DFT results

[DFT-LDA] Ti6Si2CF6 in P-31m, trigonal (remark: doubtful: it includes the strain energy of another functional's geometry): heat of formation = -2.12 eV per atom